Calculated properties

According to HSE, UTcC2 (Pnma) (+3% shear strain between [001] and [100]) has a density of states within about 0.4 eV of the Fermi level of 0.645 states/eV per atom, an energy relative to the unstrained cell of 2.779 meV/atom and a shear stress of 2.743 GPa.
According to GGA-PBEsol, tetragonal AgH6Sb (I4/mmm) has a density of states within about 0.4 eV of the Fermi level of 0.128 states/eV per atom.
According to r²SCAN, hexagonal Cr3Hf2Si (P63/mmc) has a density of states within about 0.4 eV of the Fermi level of 0.867 states/eV per atom.
According to HSE, monoclinic HfSSe2TaTe (Pm) has a density of states within about 0.4 eV of the Fermi level of 0.361 states/eV per atom.
At the r²SCAN level, monoclinic AgAlLa4Zn2 (C2) shows a density of states within about 0.4 eV of the Fermi level of 0.856 states/eV per atom.
At the r2SCAN+D3(BJ) level, orthorhombic Mo3Pt5 (Pbam) shows a density of states within about 0.4 eV of the Fermi level of 0.964 states/eV per atom and an energy relative to the P4/mmm structure of 102.9 meV/atom.
At the GGA-PBEsol level, orthorhombic CoNa2Se2 (Ibam) (120° spiral magnetic order) shows a density of states within about 0.4 eV of the Fermi level of 0.662 states/eV per atom, a largest spin moment on one atom of 2.031 μB and an energy relative to the parallel start of -19.94 meV per Co atom.
According to GGA-PBEsol, L10 GaMn (+2% axial strain in the [110] direction) (remark: not the ground state) has a density of states within about 0.4 eV of the Fermi level of 1.285 states/eV per atom, a largest spin moment on one atom of 2.208 μB, an energy relative to the unstrained cell of -5.815 meV/atom and a uniaxial stress, positive in tension of -0.595 GPa.
At the DFT-LDA level, trigonal S10V4Zr (P-3m1) ((0001) plane strained biaxially by -3%) shows a density of states within about 0.4 eV of the Fermi level of 0.621 states/eV per atom and a largest spin moment on one atom of 0.004 μB.
According to HSE12s, tetragonal MgPtRhSc (P42/mmc) has a density of states within about 0.4 eV of the Fermi level of 0.238 states/eV per atom.
At the GGA-PBEsol level, V6MnCo (Cmmm) (at 7.5 GPa) shows a density of states within about 0.4 eV of the Fermi level of 0.821 states/eV per atom.
According to r2SCAN+D3(BJ)-ATM+SOC, Si3C2Sn (P3m1) (-0.75% biaxial strain in the (0001) plane) has a density of states within about 0.4 eV of the Fermi level of 0.117 states/eV per atom, an energy relative to the unstrained cell of 1.614 meV/atom and a mean in-plane stress, positive in tension of -2.285 GPa.
At the HISS level, monoclinic Ni2Si3SnSr2 (Cm) (-1.5% axial strain in the [100] direction) shows a density of states within about 0.4 eV of the Fermi level of 0.289 states/eV per atom, an energy relative to the unstrained cell of 1.647 meV/atom and a uniaxial stress, positive in tension of -1.814 GPa.
According to r2SCAN+rVV10, SnTa3Se6Te2 (P3m1) (at 4.5 GPa) has a density of states within about 0.4 eV of the Fermi level of 0.509 states/eV per atom.
According to r2SCAN-L, trigonal Al2BN2Sb (P3m1) has a density of states within about 0.4 eV of the Fermi level of 0.117 states/eV per atom.
At the optB88-vdW level, trigonal NbS8Sn2Ti (P3m1) shows a density of states within about 0.4 eV of the Fermi level of 0.303 states/eV per atom.
According to GGA-PBEsol, triclinic Co2Ni5PdPt (P-1) (P-1 ordering, 100% unlike pairs) (remark: doubtful: it relaxed to a cell whose proportions differ from the given one's by over 8%) has a density of states within about 0.4 eV of the Fermi level of 1.294 states/eV per atom, a spin polarisation near the Fermi level of -63.43 %, a largest spin moment on one atom of 1.855 μB and an energy relative to the Cm order of -0.442 meV/atom.
At the r2SCAN+rVV10 level, tetragonal Ir2TaV (I4mm) shows a density of states within about 0.4 eV of the Fermi level of 0.890 states/eV per atom.
According to rVV10, monoclinic CoIrTi8 (P21/m) has a density of states within about 0.4 eV of the Fermi level of 1.309 states/eV per atom.
At the r²SCAN level, hexagonal Cu3Fe2Ge (P63/mmc) shows a density of states within about 0.4 eV of the Fermi level of 0.571 states/eV per atom, a spin polarisation near the Fermi level of -43.38 % and a largest spin moment on one atom of 3.011 μB.
At the BEEF-vdW level, Ag9Al5Ga (R3) (remark: doubtful) shows a density of states within about 0.4 eV of the Fermi level of 0.265 states/eV per atom.
At the HSE12s level, Pd9AuSn2 (P-3m1) (on the lattice of Ni9AuSn2) shows a density of states within about 0.4 eV of the Fermi level of 0.257 states/eV per atom.
At the r²SCAN level, hexagonal La3MnSb5 (P63/mcm) (in the La3TiSb5 lattice) (remark: doubtful) shows a density of states within about 0.4 eV of the Fermi level of 0.441 states/eV per atom.
According to PBEsol+D3(BJ), monoclinic CGeSi2 (Cm) ((001) plane strained biaxially by +1.5%) has a density of states within about 0.4 eV of the Fermi level of 0.103 states/eV per atom.
According to r²SCAN, tetragonal AsNiPt5 (P4/mmm) has a density of states within about 0.4 eV of the Fermi level of 0.833 states/eV per atom and a largest spin moment on one atom of 1.182 μB.
According to rev-vdW-DF2, GePb8C3 (P3m1) (-1% biaxial strain in the (0001) plane) has a density of states within about 0.4 eV of the Fermi level of 0.447 states/eV per atom and a mean in-plane stress, positive in tension of -0.929 GPa.
At the r2SCAN+D3(BJ)-ATM level, rhombohedral Ag5Al9Pd (R3) (ε_biax = +3.6% in the (10-10) plane, all other strains zero) shows a density of states within about 0.4 eV of the Fermi level of 0.293 states/eV per atom.
According to optB88-vdW, triclinic PbSe3Tl2 (P-1) (in the Tl2GeSe3 lattice) has a density of states within about 0.4 eV of the Fermi level of 0.280 states/eV per atom.
At the rVV10 level, rhombohedral BiS3Sb3 (R-3m) ((0001) plane strained biaxially by -2%) shows a density of states within about 0.4 eV of the Fermi level of 0.120 states/eV per atom, an energy relative to the unstrained cell of 5.929 meV/atom and a mean in-plane stress, positive in tension of -1.719 GPa.
At the PBEsol+SOC level, trigonal Co7Cu5 (P3m1) shows a density of states within about 0.4 eV of the Fermi level of 0.873 states/eV per atom, a largest spin moment on one atom of 1.613 μB and a largest orbital moment on one atom, in size of 0.075 μB.
According to DFT-LDA, orthorhombic Ni2O8PSb (Imm2) has a density of states within about 0.4 eV of the Fermi level of 0.346 states/eV per atom, a spin polarisation near the Fermi level of -9.49 % and a largest spin moment on one atom of 0.805 μB.
At the r2SCAN+D3(BJ) level, trigonal S7SeSn2Ta2 (P3m1) (P = 0.5 GPa) shows a density of states within about 0.4 eV of the Fermi level of 0.300 states/eV per atom.